Calculated properties

Compound	Symmetry	Functional	Result	lab value
Re2Dy3B10	P2/m, monoclinic	PBE	density 9.93 g/cm³; energy above competing phases 79 meV/atom; states at Fermi level 0.19 per eV per atom	-
hcp zinc metal	P63/mmc, hexagonal	r2SCAN	density 7.57 g/cm³; energy above competing phases 0 meV/atom; cohesive energy 1.47 eV/atom; states at Fermi level 0.18 per eV per atom	density = 7.13 g/cm³ (distorted hcp), cohesive energy = 1.35 eV per atom (hcp)
MgY3H4	P-3m1, trigonal	PBE	density 3.74 g/cm³; energy above competing phases 60 meV/atom; cohesive energy 3.39 eV/atom; states at Fermi level 0.30 per eV per atom	-
K2P4O11	C2	r2SCAN	density 2.31 g/cm³; energy above competing phases 3 meV/atom; cohesive energy 5.05 eV/atom	-
Cd3Tl2Te4	P42/nnm, tetragonal	PBEsol	density 7.25 g/cm³	-
sodium hexafluoroarsenate(V) (NaAsF6)	Fm-3m, cubic	r2SCAN	density 2.74 g/cm³; energy above competing phases 10 meV/atom; cohesive energy 3.73 eV/atom	-
FeBe2N2	P-3m1, trigonal	r2SCAN	density 4.47 g/cm³; energy above competing phases 161 meV/atom; cohesive energy 5.06 eV/atom; states at Fermi level 0.24 per eV per atom	-
lanthanum cobaltate (LaCoO3)	Pnma, orthorhombic	r2SCAN+U	density 7.05 g/cm³; energy above competing phases 8 meV/atom; states at Fermi level 0.02 per eV per atom	LaCoO3 (R-3c): density = 7280 kg/m³ (298 K, theoretical density from lattice constants)
LiLaC2N4	P21/m, monoclinic	r2SCAN	density 3.67 g/cm³; energy above competing phases -4 meV/atom; cohesive energy 5.86 eV/atom	-
Sn2Pd13Co5	P4/mmm, tetragonal	PBE	density 10.70 g/cm³; energy above competing phases 69 meV/atom; cohesive energy 4.13 eV/atom; states at Fermi level 0.95 per eV per atom	-
Al4Re3Ta	P4mm, tetragonal	r2SCAN	density 11.93 g/cm³; energy above competing phases 39 meV/atom; cohesive energy 5.98 eV/atom; states at Fermi level 0.22 per eV per atom	-
Sr2YRuO6	P21/c	r2SCAN+rVV10	density 5.65 g/cm³; energy above competing phases -35 meV/atom; cohesive energy 5.99 eV/atom	-
cubic perovskite cesium calcium tribromide	-	r2SCAN+rVV10	density 3.78 g/cm³; energy above competing phases -13 meV/atom; cohesive energy 3.73 eV/atom	CsCaBr3 (Pm-3m): density = 3.72 g/cm³ (Eu2+-doped)
Au9Cr3La2	P-4m2, tetragonal	PBE	density 13.23 g/cm³; cohesive energy 3.82 eV/atom; states at Fermi level 0.61 per eV per atom	-
thallous molybdate (Tl2MoO4)	C2, monoclinic	r2SCAN	density 6.91 g/cm³; cohesive energy 4.70 eV/atom	-
PbPd2Tm	Fm-3m, cubic	r2SCAN	density 12.54 g/cm³; energy above competing phases 17 meV/atom; states at Fermi level 0.43 per eV per atom	-
SnCsF5	C2/m, monoclinic	r2SCAN	density 4.54 g/cm³; energy above competing phases -1 meV/atom; cohesive energy 4.07 eV/atom	-
MnNiHo2O6 double perovskite	-	r2SCAN+U	density 8.37 g/cm³; energy above competing phases -35 meV/atom	-
Rh6KGe4	P-6m2, hexagonal	r2SCAN	density 9.12 g/cm³; cohesive energy 4.92 eV/atom; states at Fermi level 0.474 per eV per atom	-
Ho5Ni3Be	Imm2	r2SCAN	density 8.93 g/cm³; energy above competing phases 51 meV/atom; states at Fermi level 0.72 per eV per atom	-
FeRb2O3	Cmcm, orthorhombic	r2SCAN	density 4.55 g/cm³; cohesive energy 4.07 eV/atom	-
Mo7Ta4B8	Immm, orthorhombic	PBE	density 11.11 g/cm³; energy above competing phases 29 meV/atom; cohesive energy 7.23 eV/atom; states at Fermi level 0.36 per eV per atom	-
Nb3F14	C2/m, monoclinic	r2SCAN	density 3.82 g/cm³; energy above competing phases 1 meV/atom; cohesive energy 5.17 eV/atom	-
FeTlO2	I-42d, tetragonal	r2SCAN+U	density 7.32 g/cm³	-